The etch step (*Si)2(*SiCl)SiCl + CF2(g) → (*Si)(*SiCl)SiCl-CF2-*Si (CF2 inserting into the Si-Si back bond) on Cl/Si(100)-(2×1) with Cl-Si-Si-Cl dimers (simulation box with 1.18 nm² in-plane area) was studied in r²SCAN+rVV10 (remark: this method missed its lab check on barriers), where its activation barrier (from the adsorbed state) equals 0.27 eV, its transition-state energy (relative to the separated reactants) equals 0.16 eV, its reverse barrier equals 1.66 eV and its overall barrier (largest rise from any state to a later one) equals 0.27 eV. Within B2GP-PLYP-D3(BJ)//ωB97X-D3(BJ), the gas-phase dissociation NOI → NI + O (remark: not checked against measurements) is found to have a bond dissociation energy at 0 K of 5.41 eV. gaseous CoH2F (name: fluorodihydridocobalt) was studied in r²SCAN-D4//ωB97X-D3(BJ) (remark: a ground state's spin is unsure; a species has a lower, rearranged form), where its electronic energy of the quintet relative to the singlet equals 0.05 eV. Within HSE06 on r²SCAN geometries, an O atom (bonded to 4 Zn at 1.92 to 1.95 Å) in amorphous oxide of Ga and Zn in the atomic ratio 1:5 (pristine structure from quench run 2) (remark: such values missed their lab check; a learned potential made the glass) is found to have a quadrupole coupling C_Q of ¹⁷O of 2.35 MHz. A Ga atom (bonded to 4 O; 3.02 Å from the defect) at an O vacancy (charge +2; the missing O was bonded to 1 In, 1 Ga and 2 Zn; nearest metals Zn at 2.2 Å, Zn at 2.4 Å, In at 2.4 Å, Ga at 3.0 Å and In at 3.6 Å) in amorphous InGaZnO$_4$ was studied in r²SCAN (remark: not checked against measurements; a learned potential made the glass; includes a lasting rearrangement of the glass; without the cell's charged background, about 0.2 eV higher per unit of positive charge; with the core hole its sign may differ), where its initial-state Ga 1s binding-energy shift (relative to its element's mean in the defect-free film) equals 0.47 eV and its initial-state Ga 1s binding-energy shift (relative to the same atom without the defect) equals 0.27 eV. the gas-phase dissociative ionization e⁻ + CoCl2(NH2) → CoCl2 + NH2⁺ + 2 e⁻ was studied in B2GP-PLYP-D3(BJ)//ωB97X-D3(BJ) (remark: not checked against measurements; an electronic state is unsure), where its thermochemical threshold energy at 0 K equals 12.09 eV. Within RPBE//r²SCAN+rVV10, the etch step (*O)SiF3 + CH2F2(g) → *OCH2F + SiF4(g) (CH2F2 breaking the last Si-O back bond; once the site has reacted with 2 HF) on SiO$_2$ (amorphous, OH surface density 4.1/nm²) (scission of the 1.60 Å bond at the Si with starting bonds Si-F 1.56, 1.57, 1.57 Å and Si-O 1.60 Å, in-plane cell area 1.45 nm²) (remark: r2SCAN+rVV10 missed its lab check on barriers; one patch of a glass that a learned potential made; one site of one small amorphous model; the surface is metastable, as it has a lower form) is found to have an activation barrier (from the adsorbed state) of 2.24 eV, a transition-state energy (relative to the separated reactants) of 2.44 eV, a reverse barrier (from the adsorbed products) of 2.14 eV and an overall barrier (largest rise from any state to a later one, desorption included) of 2.44 eV. Within r²SCAN + T-matrix and Boltzmann transport, Er at the Zn position in wurtzite zinc(II) oxide in No. 186 (defect charge +1, conc. 1E20 cm-3, w/o free-carrier scattering, directional avg.) (remark: this method missed its lab check on dopants that give free carriers; the defect's scattering is probably a little low) is found to have a lattice thermal conductivity at 200 K of 36.6 W/(m K), a lattice thermal conductivity at 400 K of 20.7 W/(m K) and a lattice thermal conductivity at 600 K of 14.1 W/(m K).